r2SCAN + SOC predicts that Rb3Mo2Cl9 (rubidium molybdenum chloride) (space group P63/mmc, no. 194) has a magnetic anisotropy constant of -0.022 MJ/m³ and a magnetic anisotropy energy of -0.027 meV per magnetic atom.

r2SCAN + SOC predicts that the Mn-Rh-Au compound MnRhAu2 (space group I-4m2, no. 119) has a magnetic anisotropy constant of -0.59 MJ/m³ and a magnetic anisotropy energy of -0.23 meV per magnetic atom.

r2SCAN + SOC predicts that CaMnCoC2 (calcium manganese cobalt carbide) (space group I-4m2, no. 119) has a magnetic anisotropy constant of 0.89 MJ/m³ and a magnetic anisotropy energy of 0.33 meV per magnetic atom.

r2SCAN + SOC predicts that the Fe-Ni-Al compound FeNi3Al4 (space group P4/mmm, no. 123) has a magnetic anisotropy constant of 0.017 MJ/m³ and a magnetic anisotropy energy of 0.010 meV per magnetic atom.

In the lab, Co0.5Ni0.5 (alloy, Fm-3m) shows a magnetic anisotropy constant of -0.0108 MJ/m³ (293 K, K1; composition in %). r2SCAN + SOC predicts that the Co-Ni compound CoNi (space group Pmma, no. 51) has a magnetic anisotropy constant of 0.56 MJ/m³, a magnetic anisotropy energy of 0.037 meV per magnetic atom, a magnetic anisotropy field of 0.98 T, a magnetic hardness parameter of 0.59 and a bound on the energy product of 407 kJ/m³.

r2SCAN + SOC gives the Ti-Mn-Ir compound Ti5Mn4Ir (space group P4/mmm, no. 123) a magnetic anisotropy constant of 0.16 MJ/m³ and a magnetic anisotropy energy of 0.034 meV per magnetic atom.

r2SCAN + SOC predicts that the Co-Ni-Ga compound CoNiGa2 (space group P4/mmm, no. 123) has a magnetic anisotropy constant of 0.15 MJ/m³, a magnetic anisotropy energy of 0.043 meV per magnetic atom, a magnetic anisotropy field of 1.3 T, a magnetic hardness parameter of 1.48 and a bound on the energy product of 17 kJ/m³.

r2SCAN + SOC gives SrMoB2O6 (space group R-3, no. 148) a magnetic anisotropy constant of -4.02 MJ/m³ and a magnetic anisotropy energy of -3.0 meV per magnetic atom.

r2SCAN + SOC predicts that the Sc-Zr-Fe-Rh compound ScZrFeRh (space group P4mm, no. 99) has a magnetic anisotropy constant of 0.0043 MJ/m³ and a magnetic anisotropy energy of 0.0017 meV per magnetic atom.

r2SCAN + SOC gives LaMnCo2 (space group Pmmn) a magnetic anisotropy constant of 0.15 MJ/m³, a magnetic anisotropy energy of 0.024 meV per magnetic atom, a magnetic anisotropy field of 0.40 T, a magnetic hardness parameter of 0.46 and a bound on the energy product of 171 kJ/m³.

r2SCAN + SOC predicts that MgCoRh2C (magnesium cobalt rhodium carbide) (space group P4/mmm, no. 123) has a magnetic anisotropy constant of 0.42 MJ/m³ and a magnetic anisotropy energy of 0.16 meV per magnetic atom.

r2SCAN + SOC gives the Co-Zn-Sn compound Co2ZnSn (space group Fm-3m, no. 225) a magnetic anisotropy constant of -0.17 MJ/m³ and a magnetic anisotropy energy of -0.029 meV per magnetic atom.

r2SCAN + SOC gives the Mn-Rh-Zn compound MnRh2Zn (space group P4/mmm, no. 123) a magnetic anisotropy constant of 0.10 MJ/m³ and a magnetic anisotropy energy of 0.034 meV per magnetic atom.

r2SCAN + SOC gives ordered V3In0.25Al0.75 (space group Pmmm, no. 47) a magnetic anisotropy constant of 0.033 MJ/m³ and a magnetic anisotropy energy of 0.0041 meV per magnetic atom.

r2SCAN + SOC predicts that iron(III) oxyfluoride (FeOF) (space group Pmc21, no. 26) has a magnetic anisotropy constant of 0.42 MJ/m³ and a magnetic anisotropy energy of 0.086 meV per magnetic atom.

r2SCAN + SOC predicts that the Ti-Ni-Zn compound TiNi12Zn3 (space group P4/mmm, no. 123) has a magnetic anisotropy constant of -0.16 MJ/m³ and a magnetic anisotropy energy of -0.016 meV per magnetic atom.